First-principles data

hexagonal Y2O3 (space group P-3m1)
functional: PBEsol
G_H: 51.33 GPa
VRH Young's modulus: 138.3 GPa
elastic constant C11: 258.9 GPa
elastic constant C12: 149.5 GPa
elastic constant C13: 101.3 GPa
observed: Y2O3 (Ia-3): shear modulus = 69.6 GPa (ceramic, 298 K, extrapolated to zero porosity), Young's modulus = 170 GPa (ceramic)

Cu2Co3Ni3 (space group P4mm)
functional: SevenNet-0 (machine-learned potential)
G_H: 54.05 GPa
VRH Young's modulus: 146.0 GPa
elastic constant C11: 212.1 GPa
elastic constant C12: 144.8 GPa
elastic constant C13: 140.3 GPa
elastic constant C33: 196.6 GPa

SiC (space group P3m1)
functional: PBE
G_H: 184.1 GPa
VRH Young's modulus: 429.2 GPa
ΔE (vs. P63mc phase): 0.99 meV/atom
observed: SiC (phase not stated): shear modulus = 190 GPa (ceramic), Young's modulus = 440 GPa (ceramic, highly dense)

Ga2NP (space group P3m1)
functional: PBEsol
G_H: 56.53 GPa
VRH Young's modulus: 145.1 GPa
elastic constant C11: 179.4 GPa
elastic constant C12: 80.17 GPa
elastic constant C13: 59.62 GPa
elastic constant C33: 253.9 GPa